{"formula": "the gas-phase ligand exchange PtCl2(CO)2 + Zn(C2H5)2 → Pt(C2H5)Cl(CO)2 + Zn(C2H5)Cl", "xc": "transition-state theory with Eckart tunneling on PW6B95-D3(BJ)//ωB97X-D3(BJ)", "remark": "not checked against measurements", "log10(k∞/cm³ molecule⁻¹ s⁻¹) at 100 °C": -18.7, "log10(k∞/cm³ molecule⁻¹ s⁻¹) at 200 °C": -18.1, "log10(k∞/cm³ molecule⁻¹ s⁻¹) at 300 °C": -17.7, "log10(k∞/cm³ molecule⁻¹ s⁻¹) at 400 °C": -17.4}
{"formula": "the gas-phase protolysis CoCp2 + HI → CoCpI + CpH", "xc": "transition-state theory with Eckart tunneling on r2SCAN-D4//ωB97X-D3(BJ)", "remark": "the same calculation in ωB97M-V missed its lab check on rates; needs a change of spin, so may be far slower", "log10 of the second-order rate constant (cm^3 molecule^-1 s^-1) for the S = 3/2 pathway at 100 °C in the infinite-pressure limit": -24.8, "log10 of the second-order rate constant (cm^3 molecule^-1 s^-1) for the S = 3/2 pathway at 200 °C in the infinite-pressure limit": -22.1, "log10 of the second-order rate constant (cm^3 molecule^-1 s^-1) for the S = 3/2 pathway at 300 °C in the infinite-pressure limit": -20.4, "log10 of the second-order rate constant (cm^3 molecule^-1 s^-1) for the S = 3/2 pathway at 400 °C in the infinite-pressure limit": -19.2}